First-principles data

DFT (r2SCAN) run on Mn7NaO12 [Im-3, cubic] finished: mean voltage of taking out all its Na = 3.28 V
r2SCAN+U run on Mn4NaO8 [P4_2/m, tetragonal], element: Na finished: mean voltage of taking out all its Na = 3.19 V